Calculated properties

According to HSE06+D3(BJ), a manganese dopant on a copper site (Mn<sub>Cu</sub>) in CuAsSe<sub>2</sub> (space group Pnma, orthorhombic) (25% Mn doping) (remark: doubtful: the moment doesn't fit the electron count, so bands are partly filled on this k-mesh) has a computed maximum bandgap in the neighbourhood of the Fermi energy of 0.221 eV, a computed occupied-unoccupied gap of 0.000 eV, a net magnetic moment of the simulation cell (spin only) of 5 μB and a largest local spin magnetic moment μ<sub>spin</sub> of 4.466 μB.

According to optB88-vdW, the (001) GaAl<sub>2</sub>PAs<sub>2</sub> surface (space group Immm, orthorhombic) (slab thickness = 5.7 Å) has a N(E) within ~0.2 eV of E<sub>F</sub> of 0.527 states/eV per atom.